Calculations on the band of the antisymmetric Mo-C stretch of C bonded to three Mo and O (mixed with the skeletal bend at C bonded to three Mo and O; one mode per cell) at the reacting site after the step W(CO)6 → W(CO)5* + CO* on bare Mo(110) (1.1 nm² cell) with DFT-PBEsol (remark: not checked against measurements; the product may have lower forms) yield an infrared intensity (per cell, field normal to the surface) of 0.1 km/mol.
With HSE06 ΔSCF, we obtain for an N atom (bonded to 4 Ga at 1.90 to 2.00 Å; 2.5 Å from the defect's centre; 1.6 Å into the GaN from the interface at the Ga face (0001) of GaN) at interstitial H (charge -1; 0.1 Å into the amorphous Al2O3 from the interface at the Ga face (0001) of GaN) in a stack of Al2O3-on-GaN heterostructure with (0001) substrate orientation (remark: atoms' shifts narrowly missed their lab check; one small model of the interface; the glass has partly ordered) a core-level N 1s binding-energy shift (relative to the same atom without the defect) of -0.98 eV.
Calculations on the gas-phase dissociation Si(NMe2)2(NEtMe)⁺ → Si(NMe2)(NEtMe) + NMe2⁺ (rearranged) with ωB97M-V//ωB97X-D3(BJ) (remark: not checked against measurements) yield a dissociation energy at 0 K of 2.89 eV.
Calculations on polar orthorhombic (Pca21) HfO2 with Gd on 6.25% of the cation sites and compensating vacancies on 1.56% of the O sites ((001) film at +2% biaxial strain, one quasi-random Hf30Gd2O63 cell, uniform polarization reversal with oxygen crossing the cation planes, through Pbcm) with r2SCAN+rVV10 yield a mean travel of the anions relative to the cations of 0.728 Å and an effective charge of an anion over its travel of -2.09 e.
With optB88-vdW//rev-vdW-DF2, we obtain for SiH3Cl* dissociation to SiH2Cl* + H* on the (112) face of Si-terminated tetragonal MoSi2 carrying 1.8 C6H6 per nm² (surface cell area 1.65 nm²) (remark: not checked against measurements; an adsorbed state may be short-lived) a reaction energy (each species adsorbed separately) of -0.70 eV.
With r2SCAN-D4//ωB97X-D3(BJ), we obtain for gaseous PtMe3(NH2) (name: amidotrimethylplatinum) (remark: not checked against measurements) a vertical ionization energy of 8.13 eV, an adiabatic ionization energy of 7.39 eV, a vertical electron affinity of 0.39 eV and an adiabatic electron affinity of 1.43 eV.
Calculations on an As dopant on a N site (AsN) in beta-N4Si3 (Wyckoff 6h N site, charge state -2, off-centre As) with PBEsol (partly with r2SCAN force constants) + T-matrix (remark: not checked against measurements; the defect's scattering is probably a little low; a charged defect's resonance can depend on the cell's size; this method makes the pure crystal's conductivity far too high) yield a lowest resonant phonon-scattering frequency (sharp or broad, from the scattering phase shifts) of 3.2 THz.
Calculations on CoCp2 adsorbed on Si(100)-(2×1), with one NH2 and one H on each dimer, and every NH2 on the same side of the row (coverage 0.85 × 10¹⁴ cm⁻², molecular state) with HSE06-D3//r2SCAN+rVV10 (remark: not checked against measurements) yield an adsorption energy (negative if bound) of -0.67 eV.